Calculated properties

CuAl₂ intermetallic (space group I4/mcm), C16 structure, uniaxial tension along [001], all other stress components relaxed by GGA-PBEsol (remark: not checked against measurements; the structure may change to another form before the highest stress; the functionals may not fail in the same way) → engineering strain corresponding to the ideal tensile strength 11.2 %
BeTe (beryllium telluride) (space group F-43m), tensile axis ∥ [100], all other σ_ij = 0 by r²SCAN (remark: not checked against measurements; in r2SCAN an instability sets in before the peak) → engineering strain corresponding to the ideal tensile strength 47.5 %
Zr (space group P6₃/mmc), tensile axis ∥ [2-1-10], all other σ_ij = 0 by r²SCAN (remark: not checked against measurements) → engineering strain corresponding to the ideal tensile strength 5.3 %